PBEsol run on ilmenite-type lithium niobate in #148 finished: calculated bandgap energy = 3.95 eV; vs lab value: LiNbO3 (trigonal, R3c): band gap 4.2 eV (single crystal)
r2SCAN run on ordered SrGa₀.₅Al₃.₅ in #115 finished: lattice parameter along the a axis = 4.453 angstrom, c = 11.14 angstrom
PBEsol run on ordered Hf₀.₂₅Zr₀.₇₅O₂ in #6 finished: V/N = 9.9 Å3/atom
r2SCAN+SOC run on Ta2NbWC3 in R3m, neutral Ta-on-W antisite, 28-atom cell finished: D(E) averaged from about 0.4 eV below to about 0.4 eV above EF = 0.336 states/eV per atom
r2SCAN+D3(BJ) run on KRhTe₂(101̄0) in #164, d_slab = 17.7 Å finished: E_vac − E_CBM = 3.75 eV
mBEEF run on InGa2BAs4 in Cm, (010) surface, 3.9 Å film finished: VBM depth below vacuum = 5.68 eV
PBEsol run on VRh₂Ga(110) in #123, d_slab = 3.9 Å finished: calculated bandgap energy = 0.00 eV
HSE06 run on Ta5Mo in P-3m1, (10-10) surface, 12.0 Å film finished: calculated bandgap energy = 0.00 eV
HSE06 run on NbPd6Zn in P4/mmm finished: D(E) averaged from about 0.4 eV below to about 0.4 eV above EF = 0.245 states/eV per atom
r2SCAN+rVV10 run on Nb5S2 in I4/mmm finished: V/N = 17.1 Å3/atom
HSE06 run on ScAu₂Si(001) in #63, d_slab = 10.4 Å finished: D(E) averaged from about 0.2 eV below to about 0.2 eV above EF = 0.399 states/eV per atom
r2SCAN+SOC run on ScRhAu₂ in #123, Mg_Sc, substituted fraction x = 1/8 finished: D(E) averaged from about 0.4 eV below to about 0.4 eV above EF = 0.174 states/eV per atom
HSE12s run on ordered Ta₀.₅Nb₀.₅W in #225, neutral W_Ta, supercell of 32 atoms finished: D(E) averaged from about 0.4 eV below to about 0.4 eV above EF = 0.654 states/eV per atom
r2SCAN+D3(BJ) run on TiVCl₆ in #12, Cd_V, substituted fraction x = 1/4 finished: cell spin magnetic moment = 3 μ_B, maximum local spin moment = 2.228 μ_B
optB88-vdW run on HfAuN(100) in #139, d_slab = 7.7 Å finished: E_vac − EF = 3.75 eV
PET-OMAD-S (machine-learned potential) run on Y8As4PSe3 in R-3m, neutral As interstitial, 32-atom cell, from the pure elements finished: ΔEf = 3.26 eV